DFT results

monoclinic CrGaF4 (chromium gallium fluoride) (C2/c), Si_{Ga} defect, 1 in 6 by r2SCAN => net spin moment of the cell 19 μB, largest spin moment on one atom 3.230 μB
monoclinic NaBaBO3 (C2/m), N_{O} defect (site 1 of 2), 1 in 24 by RS-DDH => net spin moment of the cell 1 μB, largest spin moment on one atom 0.568 μB
cubic intermetallic ZrNbMn2 (Fm-3m), W_{Nb} defect, 1 in 8 by BEEF-vdW (remark: doubtful) => net spin moment of the cell 2.674 μB
tetragonal CuAlTe2 (copper aluminum telluride) (I-42d), Re_{Cu} defect, 1 in 10 by PBEsol => net spin moment of the cell 2 μB, largest spin moment on one atom 0.898 μB
Rb4PbBr6 (R-3c), neutral Br vacancy, 44-atom cell by r2SCAN => net spin moment of the cell 1 μB, largest spin moment on one atom 0.357 μB
tetragonal Y2VPO8 (I-4m2), Ge_{P} defect, 1 in 4 by TM => net spin moment of the cell 1 μB, largest spin moment on one atom 0.132 μB
triclinic HgAl2SeTe3 (P1), neutral v_{Al} defect (site 1 of 2), 35-atom cell by revTPSS => net spin moment of the cell 1 μB, largest spin moment on one atom 0.291 μB
rhombohedral GaAl4P4As (R3m), neutral v_{Al} defect (site 3 of 4), 70-atom cell by PBEsol (remark: doubtful: the moment doesn't fit the electron count, so bands are partly filled on this k-mesh) => net spin moment of the cell 1.204 μB, largest spin moment on one atom 0.264 μB
monoclinic La4LuScO9 (lanthanum lutetium scandium oxide) (Cm), F_{O} defect (site 7 of 9), 1 in 18 by PBEsol => net spin moment of the cell 1 μB, largest spin moment on one atom 0.144 μB
orthorhombic intermetallic MnAl2 (Cmcm) by HSE06 => net spin moment of the cell 34.51 μB, largest spin moment on one atom 3.411 μB
tetragonal ordered BaSe0.5Te0.5 (P4/mmm), neutral v_{Ba} defect (next to 4 Se and 2 Te), 32-atom cell by PBEsol (remark: doubtful: the moment doesn't fit the electron count, so bands are partly filled on this k-mesh) => net spin moment of the cell 1.76 μB, largest spin moment on one atom 0.202 μB
rhombohedral Ba3NiO4 (barium nickel oxide) (R-3c), N_{O} defect (next to 6 Ba), 1 in 16 by r2SCAN+rVV10 => net spin moment of the cell 9 μB, largest spin moment on one atom 1.412 μB
scheelite-type ScVO4 (I41/a), Pd substituting for V, 1 in 4 by PBEsol+U => net spin moment of the cell 0.999 μB, largest spin moment on one atom 0.266 μB
tetragonal Cs3GeF7 (P4/mbm), neutral v_{Cs} defect (6-fold site), 44-atom cell by PBEsol => net spin moment of the cell 1 μB, largest spin moment on one atom 0.292 μB
rhombohedral CrAlF6 (chromium aluminum fluoride) (R-3), Cd_{Al} defect, 1 in 4 by r2SCAN+rVV10 => net spin moment of the cell 11 μB, largest spin moment on one atom 2.535 μB
Mg2Ge3O8 (P63mc), Cu substituting for Mg (4-fold site), 1 in 4 by PBEsol => net spin moment of the cell 1 μB, largest spin moment on one atom 0.590 μB
skippenite (Bi2Se2Te) (R-3m), Re_{Bi} defect, 1 in 14 by rVV10 => net spin moment of the cell 2.06 μB, largest spin moment on one atom 1.286 μB
triclinic SrI4 (strontium iodide) (P-1), neutral v_{I} defect (next to 2 I and 1 Sr), 30-atom cell by mTASK => net spin moment of the cell 1.006 μB, largest spin moment on one atom 0.282 μB
pyrite-type GeN2, Ni_{N} defect, 1 in 16 by PBEsol => net spin moment of the cell 1 μB, largest spin moment on one atom 0.335 μB
trigonal VTe2 (vanadium(IV) telluride) (P-3m1), Ti_{V} defect, 1 in 9 by HSE06 => net spin moment of the cell 11.25 μB, largest spin moment on one atom 1.907 μB
hexagonal MgMoN2 (magnesium molybdenum nitride) (P63/mmc), Lu_{Mo} defect, 1 in 8 by TASK (remark: doubtful) => net spin moment of the cell 1.08 μB
CoS2Cl2 (C2/m), P substituting for S (3-fold site), 1 in 12 by r2SCAN (remark: doubtful) => net spin moment of the cell 1 μB, largest spin moment on one atom 0.274 μB
rhombohedral GeI2 (germanium(II) iodide) (R-3m), neutral I_{i} defect, 36-atom cell by r2SCAN+rVV10 => net spin moment of the cell 1 μB, largest spin moment on one atom 0.418 μB
montebrasite (LiHAlPO5), Pb_{Al} defect (site 1 of 2), 1 in 4 by TASK => net spin moment of the cell 0.996 μB, largest spin moment on one atom 0.332 μB
tetragonal BaMgAsF (P4/nmm), Si_{As} defect, 1 in 8 by r2SCAN (remark: doubtful) => net spin moment of the cell 0.333 μB, largest spin moment on one atom 0.113 μB
LaCo3Ga2 (P6/mmm), In substituting for Ga, 1 in 12 by r2SCAN (remark: doubtful: two programs disagree under PBEsol) => net spin moment of the cell 17.52 μB
trigonal Co2BiO6 (cobalt bismuth oxide) (P-31m), neutral Co_{i} defect, 27-atom cell by HSE06 => net spin moment of the cell 0.001 μB, largest spin moment on one atom 0.001 μB
tetragonal Mg2Cd3S4Te (I-4m2), Cu_{Mg} defect, 25% Cu by PBEsol (remark: doubtful: the moment doesn't fit the electron count, so bands are partly filled on this k-mesh) => net spin moment of the cell 0.833 μB, largest spin moment on one atom 0.212 μB
zinc-blende MgSe (F-43m), Re substituting for Mg, 1 in 27 by optPBE-vdW => net spin moment of the cell 0.998 μB, largest spin moment on one atom 0.564 μB
Mg2Ni3O8 (C2/m), N substituting for O (next to 1 Mg and 2 Ni), 1 in 16 by SCAN+rVV10 => net spin moment of the cell 1 μB, largest spin moment on one atom 0.721 μB
hexagonal Bi2Si3O9 (P63/m), Ag_{Bi} defect, 1 in 4 by r2SCAN => net spin moment of the cell 2 μB, largest spin moment on one atom 0.680 μB
Cu2ZnSnS4 (Pmn21), Ta substituting for Sn, 1 in 4 by r2SCAN+rVV10 => net spin moment of the cell 0.926 μB, largest spin moment on one atom 0.502 μB